Calculated properties

compound, symmetry, case, theory, result
Ag2HgSSnTe3, Cm, holes in the valence band, HSE06 with spin–orbit coupling, maximum PF/τ at 300 K 11 ×10¹⁰ W/(m K² s); maximum PF/τ at 600 K 32 ×10¹⁰ W/(m K² s); maximum PF/τ at 900 K 50 ×10¹⁰ W/(m K² s)
In2SnTe, I-42d, -, r²SCAN+rVV10, ⟨ωph⟩ 107 cm⁻¹; first-moment Debye temperature 206 K; width of the widest forbidden frequency range between phonon bands 11 cm⁻¹; ZPVE 20.0 meV per atom; gravimetric heat capacity at constant volume (298 K) 0.204 J/(g K)